Relaxed structures from a DFT study of the reaction O-H* + ZrCp(NMe2)3 → O-Zr(C5H5)(NMe2)2* + HNMe2 (first ligand exchange) on hydroxylated wurtzite ZnO(10-10), with 3.0 terminal OH, 3.0 bridging OH and 3.0 H2O per nm²

They can include metastable forms and reference structures, such as a clean host or a free molecule. Learned potentials proposed many of the starting structures, and made any amorphous part.

A slab (C11H55N3O80Zn64Zr), relaxed in r2SCAN+rVV10 with the first 88 atoms held:
214
Lattice="12.9027 0 0 0 10.3924 0 0 0 32.5" pbc="T T F"
H 1.854 4.167 6.003
H 8.318 4.17 6.008
H 1.847 9.373 6
H 8.319 9.37 6.008
H 6.069 4.037 6.57
H 12.515 4.037 6.569
H 6.075 9.238 6.571
H 12.517 9.236 6.568
O 1.286 4.003 6.761
O 5.088 4.026 6.765
O 7.744 4.007 6.762
O 11.533 4.026 6.764
O 1.282 9.206 6.76
O 5.092 9.226 6.764
O 7.747 9.205 6.763
O 11.533 9.224 6.76
H 4.942 3.122 7.176
H 11.389 3.121 7.174
H 4.946 8.321 7.171
H 11.388 8.32 7.169
H 1.544 2.453 7.562
H 7.999 2.456 7.565
H 1.546 7.647 7.561
H 8.002 7.651 7.565
O 4.84 1.925 8.349
O 11.291 1.925 8.347
Zn 1.596 5.087 8.326
Zn 8.048 5.091 8.327
O 4.841 7.121 8.347
O 11.292 7.121 8.347
Zn 1.595 10.286 8.326
Zn 8.048 10.287 8.33
Zn 4.858 0.016 8.388
Zn 11.307 0.016 8.384
O 1.598 1.899 8.387
O 8.049 1.902 8.389
Zn 4.857 5.212 8.388
Zn 11.308 5.212 8.388
O 1.599 7.095 8.386
O 8.051 7.097 8.39
Zn 3.285 2.573 9.286
Zn 6.37 2.577 9.334
Zn 9.738 2.574 9.289
Zn 12.822 2.575 9.333
O 3.223 4.545 9.29
O 9.675 4.546 9.292
Zn 3.287 7.769 9.285
Zn 6.372 7.772 9.333
Zn 9.739 7.77 9.288
Zn 12.823 7.772 9.332
O 3.223 9.742 9.289
O 9.676 9.742 9.292
O 0.008 4.541 9.365
O 6.46 4.542 9.366
O 0.007 9.737 9.365
O 6.46 9.737 9.367
O 3.217 1.942 11.145
O 9.669 1.943 11.146
O 3.217 7.139 11.144
O 9.669 7.139 11.147
O 0 1.941 11.18
O 6.451 1.942 11.181
Zn 0.002 5.164 11.217
Zn 3.221 5.161 11.169
Zn 6.453 5.164 11.218
Zn 9.673 5.161 11.171
O 0 7.138 11.18
O 6.451 7.138 11.181
Zn 0.001 10.359 11.217
Zn 3.221 10.357 11.169
Zn 6.452 10.36 11.218
Zn 9.673 10.357 11.171
Zn 1.617 2.58 12.08
Zn 4.825 2.575 12.082
Zn 8.068 2.58 12.08
Zn 11.278 2.576 12.082
O 1.624 4.546 12.136
O 4.824 4.545 12.131
O 8.075 4.546 12.136
O 11.277 4.545 12.132
Zn 1.617 7.776 12.079
Zn 4.826 7.771 12.081
Zn 8.068 7.777 12.08
Zn 11.279 7.772 12.082
O 1.623 9.742 12.136
O 4.824 9.74 12.131
O 8.075 9.743 12.136
O 11.276 9.74 12.132
Zn 8.075 0.004 13.982
O 1.583 1.963 13.954
O 4.844 1.965 13.953
O 8.059 1.973 13.957
O 11.288 1.96 13.959
Zn 1.594 5.192 13.982
Zn 4.838 5.198 13.971
Zn 8.068 5.198 13.977
Zn 11.286 5.187 13.984
O 1.604 7.16 13.966
O 4.848 7.165 13.965
O 8.059 7.164 13.956
O 11.303 7.16 13.973
Zn 1.595 10.383 13.989
Zn 4.839 10.384 13.977
Zn 11.293 10.378 13.984
Zn 3.209 2.59 14.845
Zn 6.453 2.577 14.9
Zn 9.676 2.588 14.893
Zn 12.888 2.588 14.922
O 3.225 4.566 14.9
O 6.45 4.558 14.917
O 9.665 4.565 14.919
O 12.898 4.569 14.938
Zn 3.222 7.786 14.885
Zn 6.459 7.811 14.898
Zn 9.675 7.787 14.888
O 12.897 9.739 14.928
O 3.22 9.751 14.888
O 6.461 9.782 14.92
O 9.674 9.76 14.917
Zn 0.007 7.763 14.95
Zn 3.306 0 16.729
O 3.228 1.973 16.686
O 9.657 1.981 16.747
Zn 3.188 5.225 16.716
Zn 6.473 5.254 16.714
O 9.662 7.162 16.743
Zn 6.396 0.013 16.778
Zn 9.756 0.016 16.759
O 6.448 2.002 16.793
O 12.859 1.958 16.789
Zn 9.748 5.199 16.761
Zn 12.82 5.176 16.808
O 3.231 7.161 16.755
O 6.479 7.19 16.775
Zn 12.808 10.38 16.784
O 0.047 7.153 16.858
O 1.612 4.439 17.627
O 1.617 9.767 17.634
Zn 1.606 2.415 17.742
Zn 4.803 2.542 17.698
O 4.839 4.536 17.668
O 8.047 4.538 17.733
Zn 11.28 7.824 17.716
Zn 4.835 7.852 17.721
O 8.069 9.747 17.708
O 11.271 9.727 17.743
O 4.844 9.755 17.7
Zn 8.073 2.518 17.779
Zn 11.271 2.635 17.76
O 11.265 4.547 17.752
Zn 1.667 7.774 17.787
Zn 8.086 7.753 17.777
H 4.811 5.112 18.476
H 1.673 10.283 18.492
H 8.102 10.301 18.535
H 1.578 4.599 18.605
H 8.083 5.066 18.568
H 11.154 0.533 18.95
H 11.157 5.72 18.917
H 4.715 0.547 18.959
O 1.976 1.344 19.28
O 8.329 1.44 19.35
O 10.99 1.435 19.346
O 4.535 1.459 19.325
O 11.013 6.629 19.327
O 4.841 6.661 19.288
O 8.3 6.68 19.37
H 3.509 1.446 19.451
H 10.01 1.445 19.538
H 10.034 6.652 19.508
H 5.744 6.579 19.624
O 2.106 7.45 19.64
H 3.176 5.042 19.941
H 0.437 5.449 19.973
H 7.761 1.612 20.106
H 1.614 1.708 20.106
H 1.323 7.135 20.109
H 7.979 7.005 20.216
C 1.012 4.683 20.482
C 2.443 4.556 20.578
H 6.335 8.518 20.571
H 5.481 4.411 20.659
H 6.034 10.257 20.664
Zr 3.654 7.156 21.194
C 5.886 9.302 21.19
C 0.444 3.701 21.297
C 2.715 3.485 21.449
N 4.484 9.039 21.425
H 12.289 3.56 21.469
H 6.964 4.973 21.466
H 3.981 0.691 21.628
C 5.88 4.8 21.601
H 3.696 3.116 21.709
H 0.97 8.7 21.72
C 1.492 2.967 21.901
N 5.186 5.994 22.005
H 6.463 9.357 22.128
C 3.871 10.13 22.159
H 5.783 3.995 22.345
H 0.052 7.29 22.297
H 2.806 9.948 22.307
C 0.913 7.945 22.509
H 1.371 2.167 22.62
N 2.142 7.189 22.607
H 4.328 10.252 23.155
C 5.649 6.465 23.296
H 6.727 6.692 23.288
H 0.692 8.471 23.45
H 1.233 5.487 23.467
H 5.122 7.38 23.588
H 2.973 5.612 23.722
C 2.052 6.193 23.66
H 5.478 5.721 24.089
H 1.873 6.669 24.635

A slab (C11H55N3O80Zn64Zr), relaxed in r2SCAN+rVV10 with the first 88 atoms held:
214
Lattice="12.9027 0 0 0 10.3924 0 0 0 32.5" pbc="T T F"
H 1.854 4.167 6.003
H 8.318 4.17 6.008
H 1.847 9.373 6
H 8.319 9.37 6.008
H 6.069 4.037 6.57
H 12.515 4.037 6.569
H 6.075 9.238 6.571
H 12.517 9.236 6.568
O 1.286 4.003 6.761
O 5.088 4.026 6.765
O 7.744 4.007 6.762
O 11.533 4.026 6.764
O 1.282 9.206 6.76
O 5.092 9.226 6.764
O 7.747 9.205 6.763
O 11.533 9.224 6.76
H 4.942 3.122 7.176
H 11.389 3.121 7.174
H 4.946 8.321 7.171
H 11.388 8.32 7.169
H 1.544 2.453 7.562
H 7.999 2.456 7.565
H 1.546 7.647 7.561
H 8.002 7.651 7.565
O 4.84 1.925 8.349
O 11.291 1.925 8.347
Zn 1.596 5.087 8.326
Zn 8.048 5.091 8.327
O 4.841 7.121 8.347
O 11.292 7.121 8.347
Zn 1.595 10.286 8.326
Zn 8.048 10.287 8.33
Zn 4.858 0.016 8.388
Zn 11.307 0.016 8.384
O 1.598 1.899 8.387
O 8.049 1.902 8.389
Zn 4.857 5.212 8.388
Zn 11.308 5.212 8.388
O 1.599 7.095 8.386
O 8.051 7.097 8.39
Zn 3.285 2.573 9.286
Zn 6.37 2.577 9.334
Zn 9.738 2.574 9.289
Zn 12.822 2.575 9.333
O 3.223 4.545 9.29
O 9.675 4.546 9.292
Zn 3.287 7.769 9.285
Zn 6.372 7.772 9.333
Zn 9.739 7.77 9.288
Zn 12.823 7.772 9.332
O 3.223 9.742 9.289
O 9.676 9.742 9.292
O 0.008 4.541 9.365
O 6.46 4.542 9.366
O 0.007 9.737 9.365
O 6.46 9.737 9.367
O 3.217 1.942 11.145
O 9.669 1.943 11.146
O 3.217 7.139 11.144
O 9.669 7.139 11.147
O 0 1.941 11.18
O 6.451 1.942 11.181
Zn 0.002 5.164 11.217
Zn 3.221 5.161 11.169
Zn 6.453 5.164 11.218
Zn 9.673 5.161 11.171
O 0 7.138 11.18
O 6.451 7.138 11.181
Zn 0.001 10.359 11.217
Zn 3.221 10.357 11.169
Zn 6.452 10.36 11.218
Zn 9.673 10.357 11.171
Zn 1.617 2.58 12.08
Zn 4.825 2.575 12.082
Zn 8.068 2.58 12.08
Zn 11.278 2.576 12.082
O 1.624 4.546 12.136
O 4.824 4.545 12.131
O 8.075 4.546 12.136
O 11.277 4.545 12.132
Zn 1.617 7.776 12.079
Zn 4.826 7.771 12.081
Zn 8.068 7.777 12.08
Zn 11.279 7.772 12.082
O 1.623 9.742 12.136
O 4.824 9.74 12.131
O 8.075 9.743 12.136
O 11.276 9.74 12.132
Zn 4.834 0.002 13.978
Zn 8.072 0.005 13.982
O 1.584 1.962 13.958
O 4.818 1.973 13.967
O 8.057 1.974 13.954
O 11.308 1.97 13.973
Zn 1.592 5.19 13.979
Zn 4.852 5.2 13.961
Zn 8.076 5.202 13.976
Zn 11.289 5.181 13.982
O 1.605 7.162 13.962
O 4.843 7.169 13.963
O 8.051 7.167 13.955
O 11.297 7.155 13.959
Zn 1.595 10.387 13.993
Zn 11.297 10.39 13.985
O 3.237 4.529 14.83
Zn 3.182 2.553 14.932
Zn 6.441 2.58 14.89
Zn 9.681 2.589 14.885
O 12.896 4.535 14.903
O 6.46 4.561 14.908
O 9.668 4.565 14.915
Zn 0 7.788 14.927
Zn 3.22 7.821 14.878
Zn 6.451 7.803 14.911
Zn 9.675 7.786 14.882
O 3.224 9.783 14.903
O 6.458 9.773 14.904
O 9.674 9.758 14.903
O 12.894 9.761 14.934
Zn 0.014 2.553 14.995
Zn 3.258 5.228 16.607
Zn 9.757 0.014 16.744
O 9.65 1.98 16.737
Zn 6.488 5.251 16.71
O 3.245 7.16 16.724
O 9.655 7.156 16.731
Zn 3.259 0.021 16.77
O 3.127 2.002 16.804
O 6.425 1.987 16.772
Zn 9.756 5.195 16.761
Zn 12.804 5.162 16.75
O 12.896 7.134 16.794
O 6.464 7.188 16.792
Zn 6.385 10.389 16.759
Zn 12.858 10.39 16.82
O 0.024 1.972 16.889
O 1.656 4.607 17.535
O 4.853 4.515 17.616
O 1.61 9.632 17.608
Zn 4.778 2.528 17.694
O 8.057 4.529 17.724
O 11.274 4.532 17.743
Zn 1.64 7.688 17.731
Zn 4.808 7.837 17.749
Zn 11.276 7.837 17.684
O 4.839 9.741 17.696
O 8.065 9.738 17.682
O 11.273 9.738 17.727
Zn 8.052 2.51 17.754
Zn 11.271 2.612 17.758
Zn 8.085 7.744 17.777
Zn 1.551 2.483 18.131
H 1.673 5.083 18.385
H 4.785 5.137 18.404
H 1.762 10.221 18.483
H 8.086 10.303 18.505
H 8.102 5.065 18.556
H 4.875 0.505 18.9
H 11.09 0.513 18.934
H 11.196 5.724 18.884
O 4.656 6.525 19.227
O 2.144 0.928 19.252
O 4.698 1.397 19.333
O 8.257 1.417 19.323
O 10.905 1.412 19.335
O 11.078 6.631 19.307
O 8.373 6.671 19.354
H 3.699 1.302 19.491
H 9.921 1.417 19.511
H 0.247 4.224 19.482
H 10.103 6.66 19.518
O 1.786 6.835 19.503
H 3.05 4.308 19.704
H 5.481 6.526 19.732
H 0.914 6.84 19.922
H 7.644 1.571 20.048
C 0.917 3.577 20.039
H 1.701 1.05 20.106
H 5.619 4.302 20.147
H 7.967 6.951 20.179
C 2.313 3.842 20.357
H 5.745 9.327 20.683
C 0.424 2.748 21.082
Zr 3.283 6.522 21.138
H 3.463 10.352 21.136
H 12.299 2.43 21.179
C 5.831 4.452 21.209
H 6.892 4.745 21.303
C 2.632 3.112 21.505
H 6.083 7.799 21.545
N 4.069 8.373 21.573
C 5.475 8.709 21.558
H 5.739 3.464 21.689
H 0.491 5.388 21.651
N 4.945 5.427 21.799
H 2.195 9.304 21.789
C 3.259 9.545 21.847
H 3.615 3.026 21.943
C 1.469 2.453 21.956
H 5.762 9.283 22.452
C 0.592 5.962 22.575
H 12.666 6.686 22.629
N 1.881 6.624 22.654
H 1.403 1.829 22.837
H 3.459 9.944 22.854
C 5.18 5.5 23.23
H 0.457 5.245 23.397
H 6.229 5.749 23.454
H 4.956 4.545 23.731
H 4.554 6.267 23.692
C 2 7.329 23.913
H 2.951 7.859 23.975
H 1.193 8.066 24.042
H 1.939 6.634 24.764

A slab (C11H55N3O80Zn64Zr), relaxed in r2SCAN+rVV10 with the first 88 atoms held:
214
Lattice="12.9027 0 0 0 10.3924 0 0 0 32.5" pbc="T T F"
H 1.854 4.167 6.003
H 8.318 4.17 6.008
H 1.847 9.373 6
H 8.319 9.37 6.008
H 6.069 4.037 6.57
H 12.515 4.037 6.569
H 6.075 9.238 6.571
H 12.517 9.236 6.568
O 1.286 4.003 6.761
O 5.088 4.026 6.765
O 7.744 4.007 6.762
O 11.533 4.026 6.764
O 1.282 9.206 6.76
O 5.092 9.226 6.764
O 7.747 9.205 6.763
O 11.533 9.224 6.76
H 4.942 3.122 7.176
H 11.389 3.121 7.174
H 4.946 8.321 7.171
H 11.388 8.32 7.169
H 1.544 2.453 7.562
H 7.999 2.456 7.565
H 1.546 7.647 7.561
H 8.002 7.651 7.565
O 4.84 1.925 8.349
O 11.291 1.925 8.347
Zn 1.596 5.087 8.326
Zn 8.048 5.091 8.327
O 4.841 7.121 8.347
O 11.292 7.121 8.347
Zn 1.595 10.286 8.326
Zn 8.048 10.287 8.33
Zn 4.858 0.016 8.388
Zn 11.307 0.016 8.384
O 1.598 1.899 8.387
O 8.049 1.902 8.389
Zn 4.857 5.212 8.388
Zn 11.308 5.212 8.388
O 1.599 7.095 8.386
O 8.051 7.097 8.39
Zn 3.285 2.573 9.286
Zn 6.37 2.577 9.334
Zn 9.738 2.574 9.289
Zn 12.822 2.575 9.333
O 3.223 4.545 9.29
O 9.675 4.546 9.292
Zn 3.287 7.769 9.285
Zn 6.372 7.772 9.333
Zn 9.739 7.77 9.288
Zn 12.823 7.772 9.332
O 3.223 9.742 9.289
O 9.676 9.742 9.292
O 0.008 4.541 9.365
O 6.46 4.542 9.366
O 0.007 9.737 9.365
O 6.46 9.737 9.367
O 3.217 1.942 11.145
O 9.669 1.943 11.146
O 3.217 7.139 11.144
O 9.669 7.139 11.147
O 0 1.941 11.18
O 6.451 1.942 11.181
Zn 0.002 5.164 11.217
Zn 3.221 5.161 11.169
Zn 6.453 5.164 11.218
Zn 9.673 5.161 11.171
O 0 7.138 11.18
O 6.451 7.138 11.181
Zn 0.001 10.359 11.217
Zn 3.221 10.357 11.169
Zn 6.452 10.36 11.218
Zn 9.673 10.357 11.171
Zn 1.617 2.58 12.08
Zn 4.825 2.575 12.082
Zn 8.068 2.58 12.08
Zn 11.278 2.576 12.082
O 1.624 4.546 12.136
O 4.824 4.545 12.131
O 8.075 4.546 12.136
O 11.277 4.545 12.132
Zn 1.617 7.776 12.079
Zn 4.826 7.771 12.081
Zn 8.068 7.777 12.08
Zn 11.279 7.772 12.082
O 1.623 9.742 12.136
O 4.824 9.74 12.131
O 8.075 9.743 12.136
O 11.276 9.74 12.132
O 4.84 7.163 13.949
Zn 4.832 0.005 13.975
Zn 8.085 0.005 13.982
O 1.583 1.963 13.96
O 4.814 1.974 13.966
O 8.067 1.975 13.956
O 11.302 1.971 13.975
Zn 1.594 5.187 13.979
Zn 4.848 5.196 13.96
Zn 8.081 5.2 13.978
Zn 11.283 5.186 13.982
O 1.605 7.159 13.957
O 8.071 7.166 13.958
O 11.284 7.161 13.97
Zn 1.593 10.388 13.993
Zn 11.288 10.389 13.986
O 3.235 4.526 14.833
Zn 3.18 2.551 14.939
Zn 6.442 2.571 14.885
Zn 9.682 2.6 14.894
O 6.46 4.55 14.89
O 12.891 4.529 14.896
O 9.671 4.579 14.944
Zn 0.002 7.797 14.909
Zn 3.223 7.82 14.869
Zn 6.451 7.81 14.877
Zn 9.672 7.778 14.925
O 3.222 9.782 14.896
O 6.463 9.78 14.89
O 9.676 9.753 14.925
O 12.889 9.77 14.936
Zn 0.012 2.546 14.994
Zn 3.268 5.224 16.612
Zn 6.475 5.248 16.687
Zn 12.823 5.163 16.731
O 3.257 7.155 16.706
O 6.452 7.182 16.73
Zn 6.389 10.383 16.748
Zn 3.26 0.014 16.766
Zn 9.758 0.024 16.761
Zn 12.86 0.005 16.823
O 3.125 1.997 16.811
O 6.424 1.979 16.767
O 9.657 1.995 16.751
Zn 9.731 5.201 16.796
O 0.003 7.135 16.768
O 9.654 7.169 16.81
O 0.019 1.982 16.897
O 1.658 4.61 17.533
O 4.856 4.511 17.623
O 1.607 9.627 17.595
Zn 4.779 2.525 17.7
O 8.041 4.529 17.719
Zn 1.654 7.684 17.71
Zn 4.821 7.827 17.732
Zn 11.306 7.854 17.67
O 4.844 9.734 17.68
O 8.068 9.732 17.689
Zn 8.04 2.516 17.754
Zn 11.276 2.627 17.767
O 11.283 4.564 17.768
Zn 8.03 7.738 17.796
O 11.277 9.75 17.752
Zn 1.562 2.467 18.149
H 1.691 5.091 18.381
H 4.81 5.142 18.409
H 7.979 5.091 18.543
H 1.771 10.212 18.482
H 8.075 10.302 18.508
H 11.396 5.632 18.784
H 4.887 0.485 18.882
H 11.086 0.54 18.955
O 4.77 6.536 19.228
O 2.159 0.884 19.253
O 4.714 1.374 19.324
O 8.251 1.422 19.324
O 7.673 6.603 19.304
O 11.543 6.559 19.26
O 10.89 1.438 19.35
H 3.717 1.273 19.489
H 9.902 1.437 19.512
H 0.267 4.198 19.483
H 5.703 6.534 19.529
O 1.902 6.83 19.468
H 3.052 4.315 19.721
H 1.031 6.793 19.888
H 7.632 1.573 20.044
C 0.932 3.536 20.028
H 10.972 6.591 20.034
H 1.721 0.998 20.111
H 5.7 4.346 20.192
H 8.012 6.848 20.168
C 2.327 3.798 20.347
H 5.88 9.5 20.852
C 0.437 2.703 21.073
Zr 3.431 6.62 21.097
H 3.612 0.083 21.244
H 12.316 2.375 21.163
C 5.863 4.454 21.267
H 6.925 4.716 21.416
C 2.646 3.076 21.495
H 0.558 5.445 21.523
H 6.187 7.875 21.513
N 4.179 8.467 21.58
C 5.59 8.782 21.638
H 5.72 3.458 21.716
N 4.982 5.438 21.844
H 2.306 9.404 21.777
C 1.482 2.413 21.945
H 3.627 3 21.938
C 3.37 9.628 21.893
C 0.647 6.018 22.447
N 1.933 6.675 22.546
H 12.72 6.747 22.498
H 5.861 9.236 22.604
H 1.42 1.783 22.823
H 3.532 9.961 22.93
H 0.493 5.301 23.266
C 5.146 5.466 23.285
H 6.191 5.678 23.564
H 4.871 4.506 23.749
H 4.522 6.239 23.738
C 2.034 7.353 23.823
H 2.986 7.877 23.915
H 1.23 8.094 23.953
H 1.953 6.642 24.659

A slab (C11H55N3O80Zn64Zr), relaxed in r2SCAN+rVV10 with the first 88 atoms held:
214
Lattice="12.9027 0 0 0 10.3924 0 0 0 32.5" pbc="T T F"
H 1.854 4.167 6.003
H 8.318 4.17 6.008
H 1.847 9.373 6
H 8.319 9.37 6.009
H 6.069 4.037 6.57
H 12.515 4.037 6.569
H 6.075 9.238 6.571
H 12.516 9.236 6.568
O 1.286 4.004 6.761
O 5.088 4.026 6.765
O 7.744 4.007 6.762
O 11.533 4.026 6.764
O 1.282 9.206 6.76
O 5.092 9.226 6.764
O 7.748 9.205 6.763
O 11.533 9.224 6.76
H 4.942 3.122 7.176
H 11.389 3.121 7.174
H 4.946 8.321 7.171
H 11.388 8.32 7.169
H 1.544 2.453 7.562
H 7.999 2.456 7.565
H 1.546 7.647 7.561
H 8.002 7.651 7.565
O 4.84 1.925 8.349
O 11.291 1.925 8.347
Zn 1.596 5.087 8.326
Zn 8.048 5.091 8.327
O 4.842 7.121 8.347
O 11.292 7.121 8.347
Zn 1.596 10.286 8.326
Zn 8.048 10.287 8.33
Zn 4.858 0.016 8.388
Zn 11.308 0.016 8.384
O 1.598 1.9 8.387
O 8.049 1.902 8.39
Zn 4.858 5.212 8.388
Zn 11.308 5.212 8.388
O 1.599 7.095 8.386
O 8.051 7.097 8.39
Zn 3.285 2.573 9.286
Zn 6.37 2.577 9.334
Zn 9.738 2.574 9.288
Zn 12.822 2.575 9.333
O 3.223 4.545 9.29
O 9.675 4.546 9.292
Zn 3.287 7.769 9.285
Zn 6.372 7.772 9.333
Zn 9.739 7.77 9.288
Zn 12.823 7.772 9.332
O 3.223 9.742 9.289
O 9.676 9.742 9.292
O 0.008 4.541 9.365
O 6.46 4.542 9.366
O 0.007 9.737 9.365
O 6.46 9.737 9.367
O 3.217 1.942 11.145
O 9.669 1.943 11.146
O 3.217 7.139 11.144
O 9.669 7.139 11.147
O 0 1.941 11.18
O 6.451 1.942 11.182
Zn 0.002 5.164 11.217
Zn 3.221 5.161 11.169
Zn 6.453 5.164 11.218
Zn 9.673 5.161 11.171
O 0 7.138 11.18
O 6.451 7.138 11.181
Zn 0.001 10.359 11.217
Zn 3.221 10.357 11.169
Zn 6.452 10.36 11.218
Zn 9.673 10.357 11.171
Zn 1.617 2.58 12.08
Zn 4.825 2.576 12.082
Zn 8.068 2.58 12.08
Zn 11.278 2.576 12.082
O 1.624 4.546 12.136
O 4.824 4.545 12.131
O 8.075 4.546 12.136
O 11.277 4.545 12.132
Zn 1.617 7.776 12.079
Zn 4.826 7.771 12.081
Zn 8.068 7.777 12.08
Zn 11.279 7.772 12.082
O 1.624 9.742 12.136
O 4.824 9.74 12.131
O 8.075 9.743 12.136
O 11.276 9.74 12.132
O 1.6 1.964 13.953
O 4.845 1.961 13.959
O 8.048 1.962 13.953
O 11.294 1.959 13.955
Zn 1.61 5.19 13.99
Zn 4.842 5.183 13.983
Zn 8.057 5.189 13.99
Zn 11.294 5.184 13.983
O 1.597 7.159 13.951
O 4.841 7.155 13.955
O 8.046 7.158 13.951
O 11.293 7.156 13.955
Zn 1.609 10.388 13.988
Zn 4.842 10.381 13.983
Zn 8.058 10.385 13.991
Zn 11.291 10.38 13.984
Zn 3.219 2.585 14.875
Zn 6.453 2.576 14.926
Zn 9.668 2.581 14.877
Zn 12.899 2.582 14.912
O 0.004 4.559 14.928
O 3.223 4.557 14.908
O 6.451 4.554 14.928
O 9.674 4.553 14.896
Zn 3.217 7.78 14.872
Zn 6.448 7.778 14.915
Zn 9.666 7.78 14.873
Zn 12.898 7.777 14.911
O 0.003 9.755 14.924
O 3.222 9.753 14.903
O 6.451 9.756 14.932
O 9.673 9.752 14.902
O 3.21 1.964 16.726
O 9.667 1.957 16.723
Zn 9.753 5.188 16.74
O 3.208 7.157 16.721
O 9.658 7.152 16.717
Zn 3.302 10.391 16.747
O 6.454 1.967 16.809
O 12.898 1.968 16.79
Zn 3.306 5.192 16.753
Zn 6.386 5.183 16.786
Zn 12.831 5.188 16.786
O 6.437 7.155 16.788
O 12.892 7.16 16.787
Zn 6.388 10.385 16.795
Zn 9.749 10.384 16.751
Zn 12.83 10.388 16.78
Zn 4.815 2.623 17.701
Zn 11.265 2.632 17.703
O 1.621 4.522 17.696
O 8.075 4.504 17.677
O 11.283 4.542 17.736
Zn 1.615 7.711 17.743
Zn 4.815 7.839 17.694
Zn 11.258 7.827 17.694
O 1.618 9.718 17.686
O 4.83 9.747 17.741
O 8.069 9.699 17.683
O 11.287 9.735 17.729
Zn 1.617 2.514 17.754
Zn 8.088 2.498 17.789
O 4.836 4.536 17.75
Zn 8.063 7.706 17.759
H 1.659 5.074 18.52
H 8.133 5.093 18.483
H 1.662 10.265 18.514
H 8.131 10.263 18.509
H 4.711 0.548 18.931
H 11.212 0.544 18.913
H 4.699 5.736 18.889
H 11.173 5.745 18.908
O 8.423 1.333 19.292
O 1.912 1.442 19.331
O 11.054 1.444 19.324
O 4.545 1.452 19.335
O 4.552 6.643 19.296
O 8.376 6.589 19.284
O 11.009 6.645 19.321
O 1.894 6.651 19.33
H 10.062 1.433 19.497
H 3.555 1.459 19.505
H 3.573 6.662 19.497
H 10.011 6.652 19.466
H 6.528 4.021 19.824
H 1.331 1.609 20.078
H 7.913 1.553 20.08
H 7.849 6.721 20.094
H 1.297 6.825 20.062
H 6.755 8.764 20.631
C 7.019 3.701 20.735
H 8.994 4.745 20.657
H 4.2 4.016 20.787
C 8.31 4.097 21.183
H 2.951 5.203 21.159
H 5.356 7.905 21.295
H 9.029 8.127 21.446
C 6.353 8.27 21.535
C 3.693 4.528 21.606
H 5.495 2.371 21.66
C 6.463 2.842 21.715
N 7.2 7.179 21.977
H 3.138 3.776 22.189
C 8.534 7.656 22.309
H 6.275 9.053 22.306
C 8.527 3.505 22.447
N 4.626 5.262 22.432
H 9.173 6.832 22.643
Zr 6.672 5.271 22.652
C 7.387 2.731 22.772
H 3.28 6.835 22.858
H 9.411 3.625 23.057
H 8.506 8.402 23.117
C 3.91 6.098 23.379
H 7.24 2.155 23.673
H 3.256 5.507 24.036
H 4.599 6.655 24.021
H 6.609 7.482 24.53
N 7.176 5.449 24.664
H 7.943 3.574 25.228
C 6.955 6.753 25.268
C 7.735 4.554 25.652
H 7.883 7.15 25.707
H 8.675 4.951 26.065
H 6.209 6.708 26.076
H 7.051 4.413 26.502
